Computed values

Calculations on Fe<sub>5</sub>CoPd<sub>2</sub>Ni<sub>2</sub> (P4/mmm, #123) (+2% isotropic strain within the (001) plane) with HISS yield a calculated E<sub>gap</sub> of 0.00 eV.

Calculations on MnFeCoNi (R3m, #160) (+4.5% isotropic strain within the (0001) plane) with DFT (PBEsol) yield a calculated E<sub>gap</sub> of 0.00 eV.

Calculations on KInS2 (Pna21) (-1% biaxial strain in the (100) plane) with hybrid DFT (HSE06) yield a calculated E<sub>gap</sub> of 3.21 eV.

With DFT (PBEsol), we obtain for Te (R-3, #148) (at 0.5 gigapascals) a calculated E<sub>gap</sub> of 0.00 eV. Measurements on Te (trigonal) at ambient pressure find a band gap of 0.33 eV (thermal gap).